With LDA, we obtain for Co on the Si site at the (011) twin boundary in MnP-type NiSi (with 3.01 solute atoms per square nanometre) (remark: the solute's site lies off the boundary plane) a Co solute magnetic moment of 1.52 Bohr magnetons.

Calculations on Co at the Σ9 (221)[1-10] symmetric tilt grain boundary in fcc Rh (substituting for Rh, 2.31 solute atoms per nm²) with PBEsol yield a Co solute magnetic moment of 1.52 Bohr magnetons.